[PBE0-D3(BJ)] gas-phase reaction WO2I2 → WO2I + I: R(W-I_LG) in the reactant, LG = leaving group = 2.601 Å, total Wiberg-Mayer bond order to the leaving ligand = 0.97, relaxed force constant of the dissociating bond = 209 N/m, Bader charge of the leaving ligand in the reactant = -0.35 e, vertical electronic dissociation energy (unrelaxed fragments) = 357 kJ/mol
[PBE0-D3(BJ)] gas-phase reaction WI6 → WI5 + I: R(W-I_LG) in the reactant, LG = leaving group = 2.679 Å, total Wiberg-Mayer bond order to the leaving ligand = 0.98, relaxed force constant of the dissociating bond = 111 N/m, Bader charge of the leaving ligand in the reactant = -0.28 e, vertical electronic dissociation energy (unrelaxed fragments) = 188 kJ/mol